* magnesium telluride (MgTe) (space group Cmcm): r2SCAN+rVV10 shifted to the HSE06 gap refractive index at long wavelengths 2.20, electronic permittivity 4.86, refractive index at 589 nm 2.33, birefringence at long wavelengths 0.064, birefringence at 589 nm 0.075, Abbe number 13
* SmTiO3 (space group Pnma): r2SCAN+U effective density of valence states at 300 K 9.2e+20 per cm³, distance to the next valence band of its spin 0.00 eV
* Nb2FeAl3 (space group P6_3/mmc): DFT-r2SCAN unscreened plasma energy of free electrons 2.47 eV, lowest plasmon 18.72 eV, sunlight absorbed by an opaque piece 43 %, daylight through a 10 nm film 20 %, width of hyperbolic range 0.00 eV, mean interband ε2 from 800 to 2500 nm 41
* K2NbBr2Cl4 (space group C2/m): r2SCAN+rVV10 mean Bader charge (K) 0.88 e, mean Bader charge (Nb) 2.13 e, mean Bader charge (Br) -0.63 e, mean Bader charge (Cl) -0.66 e